Crystal & System & Functional & Remark & Result \\
\hline
bilayer of boron phosphide on WSSe (Se-W-S from the bottom) sliding from AbA Ba to AbA Cb stacking & stacking written from the bottom layer up, anion sites capitalized, lattice mismatch fully accommodated by strain & rev-vdW-DF2 & not checked against measurements; sensitive to the choice of valence shells & interlayer binding energy (in AbA Cb stacking) 22.38 meV/Å²; sliding barrier (out of AbA Cb stacking) 28.18 meV per unit cell; sliding barrier per area (out of AbA Cb stacking) 3.136 meV/Å²; sliding barrier (out of AbA Ba stacking) 0.46 meV per unit cell; peak interlayer shear stress (out of AbA Cb stacking) 583 MPa \\
AbA-BcB-CaC-stacked MoSe₂/WSe₂/MoSe₂ heterotrilayer (bottom layer first) & stacking written from the bottom layer up, anion sites capitalized, lattice mismatch fully accommodated by strain & optB86b-vdW & not checked against measurements; sensitive to the choice of valence shells & interlayer binding energy per interface 24.79 meV/Å^2 \\